{"compound": "CsTlO", "space_group": "C2/m, No. 12", "method": "r2SCAN+rVV10", "mean electron effective mass [electron masses]": 0.42}
{"compound": "Ca₃Zn₂Ga", "space_group": "P-3m1, No. 164", "method": "DFT (r2SCAN)", "volume [Å³ per atom]": 24.3}